Calculated properties

Crystal  Space group  Theory  Remark  Energy relative to the composition-weighted average of BiNbO4 and SbNbO4 in their I41/a forms [meV/atom]
tetragonal BiNb2O8Sb  I-4  r2SCAN meta-GGA  doubtful: the cell and its end members may not have kept one structure  2.254